DFT results

Q: What does optB88-vdW//rev-vdW-DF2 give for CO2 adsorbed on Ni(111) (remark: the same calculation in rev-vdW-DF2 missed its lab check)?
A: The E_ads (negative if bound) is -0.21 eV and the formation energy referenced to gas-phase H₂O, CH₄ and H₂ is 1.66 eV.

Q: What does r2SCAN+rVV10 give for HfCl4 adsorbed on α-cristobalite SiO2(101) with 4.9 Cl per nm² (coverage 0.61 per nm², intact) (remark: not checked against measurements)?
A: The adsorption energy E_ads (negative = exothermic) is -0.37 eV.

Q: What does r2SCAN+rVV10//rev-vdW-DF2 give for RuCl₂(CO)₃/Ru(0001) (remark: the same calculation in rev-vdW-DF2 missed its lab check; some starts fell apart, so it may be short-lived)?
A: The E_ads (negative if bound) is -5.38 eV and the formation energy relative to Ru(s), CH₄(g), H₂O(g), HCl(g) and H₂(g) is 1.40 eV.

Q: What does optB88-vdW//rev-vdW-DF2 give for TiI₄/γ-TiAl(110) (Al-terminated) (remark: the same calculation in rev-vdW-DF2 missed its lab check; an adsorbed state has a lower form, perhaps behind a barrier)?
A: The E_ads (negative if bound) is -1.12 eV and the E_form (ref. Ti(s), HI(g), H₂(g)) is -5.86 eV.

Q: What does ωB97M-V//r2SCAN+rVV10 give for SiCl₄ adsorbate on hydroxylated α-phase Al₂O₃(0001) with surface densities of 5.1 nm⁻² terminal OH and 5.1 nm⁻² bridging OH (coverage 0.73 per nm², intact) (remark: not checked against measurements; at best metastable, as a reacted form is lower in r2SCAN+rVV10)?
A: The adsorption energy E_ads (negative = exothermic) is -0.45 eV.

Q: What does optB88-vdW//rev-vdW-DF2 give for O-precovered Mo(110) (10.7 O per nm²) with adsorbed MoOF₂ (1.12 nm² cell) (remark: the same calculation in rev-vdW-DF2 missed its lab check on clean surfaces; the layer rearranges into a higher form than its reference, and a lower one may exist; an adsorbed state may be short-lived; the layer has a lower arrangement that the search missed)?
A: The E_ads (negative if bound) is -2.96 eV and the change in adsorption energy relative to the clean surface (positive = weaker binding) is 1.48 eV.

Q: What does r2SCAN+rVV10 give for SOCl₂/NH-terminated TiN(111), NH filling the next N layer (coverage 1.08 per nm², intact) (remark: not checked against measurements; an idealized termination; at best metastable, as a reacted form is lower in r2SCAN+rVV10; a bond of the surface opens)?
A: The adsorption energy E_ads (negative = exothermic) is -1.89 eV.

Task: estimate the rev-vdW-DF2 result for Ni/Si-terminated NiSi(111) with adsorbed CH₃CH₂NHCH₃ (remark: this method missed its lab check).
Answer: E_ads (negative if bound) -1.58 eV and formation energy referenced to gas-phase CH₄, NH₃ and H₂ 0.86 eV

Q: What does ωB97M-V//r2SCAN+rVV10 give for MeOH adsorbed on Si(111), with one CH3 on each top Si atom (coverage 0.87 per nm², intact) (remark: not checked against measurements)?
A: The adsorption energy E_ads (negative = exothermic) is -0.20 eV.

Task: estimate the r2SCAN+rVV10//rev-vdW-DF2 result for Al/Co-terminated CoAl(110) with adsorbed CoCl₂ (remark: the same calculation in rev-vdW-DF2 missed its lab check; the energy of spin polarization is rev-vdW-DF2's; the slab's lower magnetic state isn't used).
Answer: E_ads (negative if bound) -2.42 eV and E_form (ref. Co(s), HCl(g), H₂(g)) -1.51 eV

Q: What does r2SCAN+rVV10//rev-vdW-DF2 give for the C₂H₄/NiAl(110) adsorption system (Al/Ni-terminated, 4.3 CN/nm² preadsorbed) (0.94 nm² cell) (remark: the same calculation in rev-vdW-DF2 missed its lab check on clean surfaces; the search may have missed a lower arrangement of the layer)?
A: The E_ads (negative if bound) is -0.69 eV and the change in adsorption energy relative to the clean surface (positive = weaker binding) is -0.04 eV.

Task: estimate the RPBE-D3//r2SCAN+rVV10 result for Si₂H₆/hydroxylated m-HfO₂(-111), OH density 2.3 nm⁻² terminal and 2.3 nm⁻² bridging (coverage 0.76 per nm², intact) (remark: not checked against measurements).
Answer: adsorption energy E_ads (negative = exothermic) -0.31 eV

Q: What does ωB97M-V//r2SCAN+rVV10 give for SiH3(NMe2) adsorbed on bare monoclinic ZrO2(-111) (coverage 0.75 per nm², intact) (remark: not checked against measurements)?
A: The adsorption energy E_ads (negative = exothermic) is -1.81 eV.

Task: estimate the ωB97M-V//r2SCAN+rVV10 result for GaMe3 adsorbed on Ge(100)-(2×1), with one OH and one H on each dimer, and every OH on the same side of the row (coverage 0.78 per nm², intact) (remark: not checked against measurements; at best metastable, as a reacted form is lower in r2SCAN+rVV10).
Answer: adsorption energy E_ads (negative = exothermic) -1.08 eV

Q: What does rev-vdW-DF2 give for clean c-TaN(100) substrate, distorted, after RuO₄ adsorption (coverage 0.65 per nm², intact) (remark: the same calculation in r2SCAN+rVV10 missed its lab check; partly dissociated, with a bond stretched by over 18%; the thin slab distorts; the surface is metastable, as it has a lower form; a bond of the surface opens)?
A: The adsorption energy E_ads (negative = exothermic) is -10.60 eV.

Q: What does optB88-vdW//rev-vdW-DF2 give for CH₃CCH/W(110) (remark: the same calculation in rev-vdW-DF2 missed its lab check)?
A: The E_ads (negative if bound) is -4.23 eV and the formation energy relative to CH₄(g) and H₂(g) is 0.54 eV.